Calculated properties

Task: estimate the LAK on r2SCAN geometries result for an O atom (bonded to 2 In and 1 Ga at 1.91 to 2.10 Å) in InGaZnO4 in the amorphous phase (pristine, quenched model 1) (remark: such values missed their lab check; a learned potential made the glass).
Answer: quadrupole coupling C_Q of ¹⁷O 4.54 MHz